[HSE06] AuInTe2 (I-42d) (remark: without spin-orbit coupling): calculated electronic band gap = 0.05 eV
[HSE06] Dy2MgS4 (Cmc2_1, no. 36) (remark: 4f levels left out): calculated electronic band gap = 2.16 eV [measured: Dy2MgS4 (monoclinic): band gap 2.38 eV (single crystal)]